Relaxed structures from a DFT study of interstitial C near the interface of nitrided SiO2 on the polar faces of 4H-SiC

They can include metastable forms and reference structures, such as a clean host or a free molecule. Learned potentials proposed many of the starting structures, and made any amorphous part.

A periodic cell (C84H3N13O62Si122, charge -1, net moment 1 μB), relaxed in r2SCAN:
284
Lattice="11.0972 0 0 -0.4268 11.089 0 -0.4669 -0.38 26.8402" pbc="T T T"
C 7.992 0.715 0.552
C 2.032 2.074 0.718
C 6.342 6.527 0.746
C 3.289 7.296 0.682
C 0.21 7.957 0.674
C 10.135 2.951 0.803
N 5.009 1.392 0.929
C 1.219 5.07 0.87
N 8.376 8.799 0.888
N 5.408 9.581 0.869
N 2.452 10.265 0.945
N 10.547 10.984 0.902
N 7.098 3.621 0.975
N 4.196 4.298 0.976
N 9.252 5.834 1.006
Si 9.733 1.148 1.318
Si 5.028 7.865 1.275
Si 1.996 8.562 1.323
Si 10.049 9.3 1.296
Si 7.107 10.021 1.26
Si 1.58 0.339 1.367
Si 6.685 1.916 1.357
Si 3.761 2.603 1.369
Si 0.768 3.345 1.433
Si 8.78 4.148 1.436
Si 5.845 4.79 1.438
Si 2.947 5.528 1.43
Si 8.05 7.087 1.402
Si 4.141 10.772 1.366
Si -0.157 6.262 1.464
C 9.686 1.149 3.221
C 6.711 1.872 3.248
C 4.994 7.787 3.195
C 1.993 8.511 3.225
C 10.127 9.253 3.212
C 7.131 10.044 3.188
C 1.578 0.394 3.255
C 3.713 2.607 3.264
C 0.747 3.348 3.299
C 8.833 4.102 3.303
C 5.857 4.844 3.304
C 2.883 5.578 3.297
C -0.119 6.302 3.317
C 7.981 7.07 3.278
C 4.143 10.749 3.252
Si 6.277 0.155 3.884
Si 3.287 0.885 3.899
Si 0.301 1.621 3.896
Si 8.408 2.368 3.899
Si 5.426 3.105 3.906
Si 2.454 3.845 3.922
Si 10.549 4.577 3.93
Si 7.559 5.343 3.928
Si 4.583 6.078 3.909
Si 1.591 6.802 3.911
Si 9.691 7.553 3.91
Si 6.7 8.312 3.861
Si 3.71 9.021 3.864
Si 0.723 9.754 3.878
Si 8.839 10.503 3.854
C 6.274 0.154 5.782
C 3.287 0.891 5.792
C 0.299 1.627 5.787
C 8.411 2.368 5.791
C 5.427 3.11 5.793
C 2.445 3.852 5.804
C 10.549 4.586 5.809
C 7.559 5.34 5.808
C 4.577 6.081 5.795
C 1.586 6.81 5.801
C 9.689 7.554 5.796
C 6.695 8.3 5.768
C 3.709 9.022 5.771
C 0.726 9.757 5.777
C 8.836 10.5 5.761
Si 1.579 0.392 6.414
Si 9.69 1.132 6.412
Si 6.703 1.876 6.421
Si 3.721 2.617 6.424
Si 0.734 3.353 6.425
Si 8.836 4.099 6.422
Si 5.85 4.842 6.424
Si 2.871 5.582 6.426
Si -0.127 6.321 6.423
Si 7.978 7.068 6.422
Si 4.994 7.803 6.418
Si 2.005 8.534 6.426
Si 10.117 9.277 6.419
Si 7.127 10.016 6.41
Si 4.138 10.747 6.418
C 1.578 0.395 8.296
C 9.69 1.133 8.294
C 6.698 1.881 8.305
C 3.72 2.622 8.301
C 0.734 3.358 8.304
C 8.831 4.103 8.296
C 5.845 4.843 8.305
C 2.869 5.583 8.303
C -0.133 6.325 8.298
C 7.979 7.067 8.311
C 4.991 7.802 8.303
C 2 8.538 8.32
C 10.117 9.283 8.31
C 7.124 10.016 8.301
C 4.134 10.749 8.312
Si 7.981 0.652 8.941
Si 4.988 1.39 8.948
Si 2.02 2.109 8.931
Si 10.108 2.864 8.913
Si 7.124 3.612 8.935
Si 1.157 5.104 8.924
Si 9.264 5.827 8.942
Si 6.268 6.569 8.945
Si 8.409 8.795 8.947
Si -0.12 -0.085 8.955
Si 4.141 4.346 8.95
Si 3.286 7.307 8.954
Si 0.287 8.042 8.962
Si 5.416 9.519 8.95
Si 2.422 10.264 8.965
C 7.979 0.66 10.83
C 4.978 1.395 10.838
C 2.026 2.103 10.806
C 10.11 2.869 10.778
C 7.124 3.617 10.817
C 4.146 4.35 10.844
C 1.16 5.116 10.79
C 9.263 5.826 10.835
C 6.269 6.57 10.835
C 3.279 7.307 10.844
C 8.41 8.805 10.838
C 5.408 9.515 10.847
C -0.117 -0.076 10.859
C 0.272 8.038 10.865
C 2.411 10.265 10.87
Si 0.748 3.368 11.32
Si 6.687 1.896 11.444
Si 8.84 4.091 11.438
Si 7.984 7.073 11.445
Si 9.697 1.164 11.458
Si 3.697 2.637 11.498
Si 5.856 4.845 11.476
Si 2.859 5.575 11.476
Si -0.13 6.295 11.511
Si 4.982 7.781 11.495
Si 1.98 8.528 11.484
Si 10.114 9.3 11.502
Si 7.115 10.026 11.464
Si 4.128 10.758 11.471
Si 1.573 0.42 11.55
C 0.781 3.382 13.088
C 9.691 1.186 13.337
C 6.667 1.903 13.307
C 8.83 4.075 13.324
C 7.989 7.084 13.303
C 1.965 8.522 13.346
C 7.103 10.035 13.347
C 3.689 2.66 13.403
C 5.886 4.857 13.382
C 2.87 5.572 13.353
C -0.141 6.269 13.449
C 4.973 7.763 13.411
C 10.105 9.329 13.41
C 4.118 10.751 13.353
C 1.561 0.438 13.555
Si 6.24 0.181 13.947
Si 8.375 2.379 13.93
Si 10.58 4.411 13.944
Si 7.621 5.362 13.921
Si 3.674 9.017 13.928
Si 3.311 0.93 14.03
Si 0.269 1.835 14.006
Si 5.42 3.15 13.996
Si 2.311 3.898 14.032
Si 4.554 6.006 14.047
Si 1.6 6.762 14.031
Si 9.672 7.594 13.981
Si 6.696 8.293 13.978
Si 8.796 10.567 13.97
Si 0.716 9.74 14.119
C 0.121 3.245 15.369
O 7.866 5.48 15.534
H 6.706 8.287 15.457
O 3.493 8.983 15.541
O 8.336 2.21 15.566
O 8.549 10.757 15.604
N 6.29 0.411 15.69
O 3.626 0.993 15.653
O 4.558 5.674 15.684
N 1.768 6.777 15.747
N 9.497 7.74 15.684
N 5.382 3.108 15.758
N 0.761 9.36 15.845
C 1.364 3.942 15.868
Si 7.909 0.766 16.197
Si 5.057 1.47 16.296
Si 2.17 8.365 16.287
Si 8.975 6.278 16.431
H 1.943 3.308 16.543
O 10.27 5.334 16.617
Si 5.005 4.494 16.734
Si -0.49 8.538 16.745
Si 0.805 5.729 16.896
O 0.218 7.348 17.57
O 6.107 5.165 17.724
O 7.905 0.861 17.779
O 8.218 6.748 17.759
O 2.723 8.372 17.789
O 4.922 1.502 17.914
O 3.93 3.908 17.85
O 9.932 9.415 17.935
O 1.205 5.396 18.536
Si 6.874 6.332 18.528
Si 3.984 2.552 18.747
O 5.948 7.651 18.711
O 0.244 0.554 18.856
O 2.51 1.913 18.929
Si 10.035 10.323 19.244
Si 7.629 0.307 19.26
Si 2.476 8.772 19.311
O 2.042 10.335 19.335
O 5.983 10.319 19.311
Si 1.714 0.664 19.538
Si 5.51 8.815 19.748
O 8.548 10.655 19.71
Si 0.691 6.257 19.84
O 7.425 5.774 19.938
O 10.142 6.126 20.014
O 1.417 7.737 19.968
O 3.926 8.734 20.034
O 7.468 1.632 20.17
O 4.599 2.745 20.224
O -0.385 9.747 20.641
Si 8.824 5.469 20.699
O 8.93 3.839 20.832
O 6.23 8.46 21.147
O 1.455 0.81 21.151
Si 7.936 2.661 21.334
O 1.169 5.634 21.31
Si 5.132 2.566 21.73
Si 0.232 10.654 21.85
O 6.553 3.335 21.873
O 5.446 1.025 22.155
O 8.61 6.081 22.183
O 7.652 10.412 22.17
O 8.664 1.833 22.529
Si 6.649 9.196 22.501
O 10.566 0.073 22.803
O 4.011 3.073 22.762
O 1.28 9.894 22.828
Si 1.298 5.772 22.903
Si 9.004 0.327 23.021
O 5.378 9.796 23.296
Si 7.765 6.571 23.448
O 2.349 6.908 23.403
O 7.391 8.13 23.415
Si 5.308 0.215 23.548
O 1.858 4.369 23.472
O 6.416 5.69 23.648
O -0.07 6.108 23.706
O 3.753 0.189 23.907
Si 3.191 3.66 24.009
Si 2.054 10.339 24.182
O 8.641 0.011 24.589
O 4.588 7.304 24.66
O 6.156 0.88 24.782
O 4.209 4.676 24.755
Si 5.31 5.857 24.805
O 8.659 6.496 24.776
Si 2.986 7.492 24.761
O 2.563 9.024 24.948
O 1.532 0.129 25.146
O 2.637 2.552 25.057
Si 10.158 6.044 25.065
O -0.054 2.14 25.213
O 8.279 2.377 25.354
Si 7.614 0.874 25.518
O 10.02 4.466 25.464
Si 1.432 1.656 25.681
Si 9.747 2.914 25.823
O 2.541 6.673 26.106
O -0.284 7.15 26.102
O 6.13 5.871 26.195
H 0.8 4.693 26.621

A periodic cell (C84H3N13O62Si122), relaxed in r2SCAN:
284
Lattice="11.0972 0 0 -0.4268 11.089 0 -0.4669 -0.38 26.8402" pbc="T T T"
C 7.973 0.732 0.554
C 2.019 2.095 0.728
C 3.279 7.32 0.696
C 0.2 7.98 0.683
C 10.119 2.972 0.802
C 6.335 6.553 0.757
N 4.989 1.419 0.935
C 1.199 5.095 0.878
N 8.356 8.825 0.898
N 5.387 9.607 0.878
N 10.528 11.01 0.909
N 7.08 3.647 0.975
N 4.175 4.324 0.987
N 9.235 5.863 1.014
N 2.431 10.291 0.953
Si 9.713 1.173 1.323
Si 5.013 7.891 1.286
Si 1.978 8.588 1.33
Si 10.03 9.326 1.298
Si 7.086 10.046 1.268
Si 1.56 0.365 1.376
Si 6.665 1.943 1.356
Si 3.741 2.629 1.38
Si 0.75 3.369 1.438
Si 8.763 4.175 1.434
Si 5.825 4.817 1.441
Si 2.926 5.554 1.44
Si 8.034 7.115 1.418
Si 4.119 10.8 1.372
Si -0.176 6.289 1.473
C 9.658 1.181 3.228
C 4.97 7.818 3.205
C 1.967 8.543 3.233
C 10.101 9.285 3.22
C 7.103 10.076 3.197
C 1.55 0.427 3.265
C 6.684 1.904 3.252
C 3.685 2.638 3.276
C 0.72 3.379 3.307
C 8.808 4.133 3.306
C 5.831 4.875 3.311
C 2.855 5.609 3.308
C -0.145 6.334 3.327
C 7.957 7.103 3.292
C 4.114 10.782 3.26
Si 6.248 0.189 3.887
Si 3.257 0.918 3.907
Si 0.271 1.653 3.904
Si 8.379 2.401 3.902
Si 5.396 3.137 3.912
Si 2.424 3.877 3.93
Si 10.52 4.609 3.936
Si 7.532 5.374 3.931
Si 4.554 6.111 3.914
Si 1.563 6.835 3.918
Si 9.666 7.586 3.917
Si 6.673 8.345 3.868
Si 3.683 9.055 3.868
Si 0.695 9.789 3.885
Si 8.811 10.537 3.858
C 6.235 0.194 5.788
C 3.248 0.929 5.804
C 0.261 1.666 5.8
C 8.372 2.406 5.799
C 5.385 3.146 5.805
C 2.404 3.89 5.817
C 10.512 4.625 5.819
C 7.522 5.376 5.814
C 4.537 6.12 5.803
C 1.549 6.851 5.809
C 9.655 7.594 5.806
C 6.658 8.34 5.775
C 3.673 9.063 5.777
C 0.69 9.801 5.788
C 8.799 10.542 5.769
Si 1.54 0.437 6.428
Si 9.65 1.173 6.42
Si 6.663 1.914 6.426
Si 3.675 2.653 6.435
Si 0.694 3.392 6.437
Si 8.798 4.137 6.426
Si 5.809 4.881 6.423
Si 2.829 5.622 6.431
Si -0.162 6.36 6.428
Si 7.94 7.108 6.42
Si 4.954 7.844 6.417
Si 1.969 8.577 6.427
Si 10.079 9.321 6.42
Si 7.088 10.059 6.413
Si 4.1 10.787 6.422
C 1.532 0.449 8.323
C 9.644 1.182 8.311
C 6.65 1.923 8.315
C 3.659 2.661 8.323
C 0.683 3.403 8.325
C 8.785 4.147 8.305
C 5.792 4.886 8.305
C 2.814 5.627 8.315
C -0.174 6.371 8.31
C 7.93 7.113 8.309
C 4.942 7.849 8.306
C 1.959 8.588 8.324
C 10.071 9.334 8.312
C 7.078 10.066 8.308
C 4.089 10.796 8.323
Si 10.061 2.913 8.932
Si 7.072 3.657 8.928
Si 4.084 4.387 8.945
Si 1.104 5.14 8.943
Si 9.215 5.877 8.933
Si 6.215 6.615 8.933
Si 0.244 8.098 8.95
Si 8.361 8.844 8.938
Si 10.928 -0.035 8.966
Si 7.938 0.701 8.952
Si 4.938 1.437 8.956
Si 1.954 2.167 8.973
Si 3.237 7.352 8.952
Si 5.37 9.565 8.953
Si 2.378 10.313 8.97
C 10.046 2.927 10.811
C 7.057 3.669 10.807
C 4.07 4.389 10.834
C 1.093 5.154 10.828
C 9.208 5.887 10.824
C 6.203 6.616 10.822
C 0.229 8.113 10.847
C 8.355 8.858 10.827
C -0.172 -0.022 10.878
C 7.935 0.715 10.853
C 4.919 1.45 10.853
C 1.932 2.175 10.888
C 3.223 7.351 10.85
C 5.358 9.563 10.856
C 2.365 10.321 10.882
Si 6.634 1.951 11.445
Si 0.639 3.436 11.442
Si 8.764 4.154 11.419
Si 5.771 4.888 11.439
Si 7.916 7.128 11.41
Si 9.655 1.221 11.494
Si 3.631 2.686 11.514
Si 2.801 5.617 11.469
Si -0.181 6.386 11.47
Si 4.926 7.827 11.495
Si 1.936 8.583 11.477
Si 10.052 9.353 11.488
Si 7.067 10.078 11.465
Si 4.083 10.81 11.474
Si 1.518 0.456 11.574
C 6.623 1.963 13.31
C 0.586 3.492 13.289
C 8.729 4.167 13.296
C 5.76 4.889 13.325
C 7.9 7.136 13.259
C 7.061 10.089 13.35
C 9.673 1.253 13.401
C 3.601 2.706 13.43
C 2.805 5.603 13.353
C -0.186 6.419 13.376
C 4.91 7.807 13.427
C 1.935 8.574 13.352
C 10.027 9.38 13.404
C 4.086 10.81 13.357
C 1.518 0.452 13.586
Si 7.451 5.416 13.827
Si 6.212 0.236 13.947
Si 8.333 2.456 13.93
Si 9.571 7.655 13.927
Si 3.643 9.088 13.929
Si 5.354 3.191 13.993
Si 2.235 3.958 14.048
Si 10.384 4.72 13.955
Si 1.578 6.819 14.004
Si 6.637 8.349 13.975
Si 8.748 10.625 13.982
Si 3.27 0.961 14.053
Si 0.294 1.849 14.126
Si 4.487 6.042 14.062
Si 0.633 9.733 14.111
O 7.503 5.544 15.453
H 6.662 8.345 15.452
O 8.338 2.278 15.573
O 10.018 4.971 15.583
N 9.346 7.628 15.639
O 3.46 9.113 15.56
O 8.535 10.796 15.625
N 6.288 0.453 15.69
O 3.614 1.011 15.67
N 5.365 3.126 15.75
O 4.537 5.669 15.698
N 1.96 6.768 15.733
C 1.406 3.949 15.848
N 0.636 9.173 15.803
C 0.655 2.803 15.891
Si 8.892 6.038 16.148
Si 7.9 0.825 16.197
Si 2.158 8.416 16.224
Si 5.049 1.494 16.301
Si 5 4.489 16.747
Si -0.542 8.22 16.696
H 0.066 2.554 16.772
Si 1.226 5.663 16.927
O 0.007 6.771 17.274
O 8.517 6.104 17.696
O 7.936 0.947 17.774
O 3.894 3.884 17.836
O 6.08 5.119 17.788
O 2.375 8.476 17.784
O 4.948 1.513 17.918
O 10.09 8.95 18.068
Si 7.102 6.154 18.481
O 1.498 5.423 18.584
O 6.442 7.644 18.556
O 0.518 0.162 18.705
Si 3.993 2.54 18.761
O 2.557 1.816 18.973
Si 7.763 0.268 19.219
Si 10.181 10.071 19.216
O 6.132 10.256 19.218
Si 2.603 8.709 19.341
O 8.709 10.592 19.526
Si 1.843 0.516 19.586
O 4.16 8.435 19.649
Si 5.751 8.707 19.575
O 2.356 10.276 19.667
O 7.579 5.707 19.949
Si 0.87 6.171 19.937
O 10.324 6.002 20.05
O 1.546 7.672 20.017
O 7.611 1.534 20.203
O 4.623 2.781 20.224
Si 8.964 5.388 20.732
O -0.342 9.599 20.685
O 9.049 3.759 20.863
O 1.346 0.76 21.123
O 6.295 8.406 21.059
Si 8.021 2.599 21.355
O 1.333 5.547 21.379
Si 5.184 2.574 21.724
O 6.631 3.303 21.829
Si 0.229 10.569 21.873
O 5.477 1.024 22.115
O 7.688 10.386 22.094
O 8.707 6.029 22.194
Si 6.678 9.166 22.414
O 8.715 1.784 22.575
O 10.569 -0.04 22.837
O 4.09 3.09 22.784
O 1.318 9.865 22.84
Si 9.013 0.259 23.032
Si 1.383 5.743 22.98
O 5.397 9.773 23.191
O 7.422 8.105 23.331
Si 7.823 6.558 23.425
O 2.403 6.918 23.425
Si 5.335 0.191 23.496
O 1.934 4.357 23.576
O 6.481 5.673 23.658
O -0.009 6.082 23.729
O 3.779 0.178 23.854
Si 3.28 3.637 24.064
Si 2.089 10.339 24.188
O 8.614 -0.064 24.584
O 6.168 0.84 24.747
O 4.64 7.297 24.659
O 4.298 4.654 24.805
Si 5.376 5.858 24.819
O 8.71 6.549 24.757
Si 3.043 7.506 24.782
O 2.627 9.04 24.965
O 1.566 0.137 25.143
O 2.712 2.516 25.088
Si 10.185 6.047 25.075
O -0.021 2.163 25.216
O 8.306 2.331 25.334
Si 7.615 0.841 25.508
O 9.992 4.47 25.459
Si 1.46 1.662 25.69
Si 9.754 2.91 25.818
O 2.575 6.686 26.115
O -0.264 7.154 26.114
O 6.183 5.913 26.214
H 0.783 4.715 26.629

A periodic cell (C84H3N13O62Si122, charge -2), relaxed in r2SCAN:
284
Lattice="11.0972 0 0 -0.4268 11.089 0 -0.4669 -0.38 26.8402" pbc="T T T"
C 7.99 0.723 0.555
C 2.032 2.081 0.718
C 6.339 6.533 0.744
C 3.288 7.301 0.677
C 0.209 7.962 0.669
C 10.134 2.959 0.805
N 5.009 1.4 0.93
C 1.219 5.076 0.87
N 8.376 8.806 0.888
N 5.408 9.588 0.869
N 2.453 10.272 0.944
N 10.547 10.991 0.902
N 7.098 3.628 0.976
N 4.197 4.304 0.975
N 9.251 5.841 1.005
Si 9.733 1.156 1.322
Si 5.027 7.871 1.278
Si 1.997 8.569 1.322
Si 10.049 9.307 1.298
Si 7.106 10.028 1.265
Si 1.581 0.347 1.37
Si 6.685 1.924 1.363
Si 3.761 2.61 1.374
Si 0.768 3.352 1.437
Si 8.781 4.155 1.441
Si 5.845 4.798 1.442
Si 2.947 5.535 1.433
Si 8.049 7.093 1.403
Si 4.142 10.78 1.371
Si -0.157 6.269 1.465
C 9.687 1.157 3.222
C 4.995 7.794 3.195
C 1.994 8.517 3.222
C 10.129 9.26 3.211
C 7.132 10.052 3.19
C 1.58 0.402 3.255
C 6.713 1.88 3.251
C 3.715 2.614 3.265
C 0.749 3.356 3.3
C 8.835 4.11 3.305
C 5.859 4.851 3.306
C 2.885 5.586 3.297
C -0.117 6.31 3.316
C 7.981 7.077 3.277
C 4.144 10.757 3.253
Si 6.279 0.163 3.89
Si 3.289 0.893 3.905
Si 0.303 1.628 3.902
Si 8.411 2.376 3.906
Si 5.428 3.113 3.913
Si 2.455 3.852 3.928
Si 10.55 4.585 3.936
Si 7.56 5.35 3.934
Si 4.585 6.085 3.915
Si 1.593 6.809 3.916
Si 9.693 7.56 3.914
Si 6.702 8.319 3.866
Si 3.712 9.028 3.868
Si 0.725 9.761 3.881
Si 8.841 10.511 3.859
C 6.278 0.163 5.784
C 3.29 0.899 5.793
C 0.302 1.635 5.788
C 8.415 2.376 5.794
C 5.431 3.118 5.796
C 2.447 3.859 5.806
C 10.552 4.594 5.811
C 7.563 5.348 5.81
C 4.58 6.088 5.798
C 1.589 6.817 5.8
C 9.693 7.562 5.797
C 6.699 8.307 5.769
C 3.713 9.03 5.771
C 0.729 9.765 5.776
C 8.84 10.509 5.762
Si 1.582 0.401 6.421
Si 9.694 1.141 6.421
Si 6.707 1.886 6.432
Si 3.724 2.624 6.433
Si 0.737 3.361 6.436
Si 8.839 4.107 6.432
Si 5.855 4.849 6.435
Si 2.874 5.589 6.434
Si -0.123 6.328 6.432
Si 7.983 7.075 6.431
Si 4.997 7.811 6.424
Si 2.009 8.541 6.432
Si 10.121 9.285 6.426
Si 7.131 10.025 6.417
Si 4.143 10.756 6.425
C 1.583 0.403 8.296
C 9.695 1.142 8.298
C 6.706 1.892 8.311
C 3.725 2.63 8.303
C 0.738 3.365 8.309
C 8.837 4.113 8.299
C 5.852 4.849 8.311
C 2.873 5.589 8.306
C -0.128 6.333 8.302
C 7.985 7.074 8.313
C 4.997 7.809 8.304
C 2.006 8.545 8.317
C 10.122 9.291 8.31
C 7.13 10.025 8.302
C 4.14 10.759 8.312
Si 2.025 2.118 8.943
Si 10.11 2.875 8.93
Si 1.159 5.111 8.939
Si -0.115 -0.075 8.965
Si 7.987 0.661 8.952
Si 4.995 1.401 8.96
Si 7.137 3.622 8.957
Si 4.147 4.353 8.961
Si 9.271 5.833 8.959
Si 6.274 6.577 8.954
Si 3.29 7.314 8.96
Si 0.293 8.05 8.97
Si 8.415 8.803 8.955
Si 5.421 9.528 8.956
Si 2.428 10.271 8.97
C 7.986 0.668 10.835
C 4.989 1.407 10.844
C 2.033 2.11 10.809
C 10.11 2.879 10.788
C 7.145 3.629 10.837
C 4.152 4.357 10.845
C 1.16 5.12 10.8
C 9.27 5.835 10.842
C 6.275 6.578 10.837
C 3.284 7.314 10.842
C 8.416 8.813 10.838
C 5.414 9.523 10.846
C -0.112 -0.066 10.86
C 0.28 8.049 10.861
C 2.42 10.272 10.864
Si 0.746 3.368 11.347
Si 9.704 1.175 11.476
Si 6.701 1.909 11.462
Si 3.702 2.646 11.513
Si 8.869 4.11 11.502
Si 5.864 4.85 11.487
Si 2.861 5.581 11.482
Si -0.129 6.306 11.537
Si 7.991 7.079 11.454
Si 4.986 7.787 11.498
Si 1.986 8.536 11.488
Si 10.122 9.308 11.507
Si 7.121 10.034 11.469
Si 4.135 10.768 11.473
Si 1.581 0.424 11.559
C 0.794 3.339 13.094
C 9.697 1.187 13.348
C 6.694 1.918 13.321
C 2.872 5.582 13.346
C 7.991 7.094 13.304
C 1.977 8.526 13.344
C 7.107 10.042 13.347
C 4.128 10.762 13.349
C 3.7 2.67 13.411
C 8.89 4.109 13.393
C 5.892 4.864 13.383
C -0.138 6.3 13.441
C 4.977 7.769 13.41
C 10.107 9.339 13.409
C 1.574 0.424 13.536
Si 6.248 0.195 13.942
Si 7.636 5.364 13.926
Si 3.68 9.027 13.922
Si 3.309 0.941 14.02
Si 0.282 1.829 14.027
Si 8.418 2.412 13.958
Si 5.427 3.154 13.995
Si 2.273 3.931 14.043
Si 4.552 6.009 14.04
Si 1.592 6.758 14.03
Si 9.683 7.597 13.968
Si 6.701 8.299 13.976
Si 8.801 10.576 13.969
Si 0.725 9.743 14.107
Si -0.335 4.395 14.154
C 0.081 2.997 15.48
O 7.788 5.53 15.549
H 6.702 8.302 15.455
O 3.503 8.999 15.539
O 3.617 0.989 15.646
O 8.324 2.204 15.594
C 1.153 4.195 15.555
O 8.538 10.751 15.607
N 6.278 0.408 15.69
O 4.557 5.684 15.681
N 1.777 6.793 15.746
N 9.481 7.755 15.675
N 5.38 3.11 15.761
N 0.76 9.36 15.84
Si 7.895 0.756 16.195
Si 5.044 1.472 16.286
Si 2.176 8.373 16.272
H 10.678 2.776 16.413
Si 8.926 6.307 16.424
O 10.191 5.322 16.596
Si 4.976 4.493 16.724
Si -0.49 8.528 16.733
Si 0.777 5.686 16.811
O 0.184 7.318 17.556
O 6.068 5.16 17.739
O 7.892 0.837 17.783
O 3.896 3.906 17.839
O 8.173 6.784 17.76
O 2.716 8.393 17.783
O 4.894 1.496 17.907
O 9.948 9.41 17.937
O 1.163 5.361 18.486
Si 6.838 6.334 18.522
Si 3.949 2.55 18.724
O 5.899 7.643 18.731
O 0.196 0.565 18.884
O 2.477 1.912 18.929
Si 10.013 10.309 19.248
Si 7.608 0.282 19.256
Si 2.442 8.774 19.299
O 1.994 10.334 19.337
O 5.946 10.314 19.322
Si 1.679 0.669 19.538
O 8.514 10.606 19.708
Si 0.661 6.244 19.773
Si 5.465 8.812 19.758
O 7.398 5.773 19.933
O 1.385 7.726 19.936
O 10.113 6.114 19.988
O 3.882 8.742 20.05
O 7.461 1.608 20.172
O 4.569 2.731 20.21
Si 8.801 5.464 20.679
O -0.408 9.745 20.654
O 8.907 3.832 20.822
O 1.435 0.814 21.157
O 6.186 8.464 21.162
Si 7.918 2.651 21.323
O 1.141 5.639 21.273
Si 5.111 2.553 21.709
O 6.532 3.322 21.857
Si 0.215 10.657 21.852
O 5.429 1.015 22.152
O 8.598 6.074 22.17
O 7.64 10.407 22.175
O 8.647 1.832 22.529
Si 6.633 9.195 22.506
O 10.552 0.075 22.814
O 3.999 3.061 22.753
O 1.267 9.9 22.832
Si 1.283 5.775 22.863
Si 8.989 0.327 23.022
O 5.376 9.801 23.323
O 1.85 4.373 23.437
Si 7.759 6.564 23.437
O 2.332 6.908 23.387
O 7.381 8.122 23.409
Si 5.301 0.222 23.554
O 6.412 5.681 23.647
O -0.076 6.105 23.691
O 3.746 0.19 23.918
Si 3.176 3.663 23.989
Si 2.044 10.341 24.184
O 8.626 0.016 24.591
O 4.575 7.301 24.635
O 4.196 4.677 24.738
Si 2.973 7.487 24.746
O 6.148 0.899 24.784
Si 5.298 5.856 24.796
O 8.657 6.492 24.764
O 2.551 9.019 24.941
O 2.619 2.563 25.044
Si 10.158 6.046 25.055
O 1.527 0.132 25.152
O -0.062 2.139 25.215
O 8.276 2.385 25.356
Si 7.606 0.883 25.521
O 10.022 4.469 25.461
Si 1.426 1.661 25.682
Si 9.743 2.919 25.827
O 2.543 6.672 26.1
O -0.288 7.154 26.094
O 6.112 5.878 26.19
H 0.8 4.699 26.621
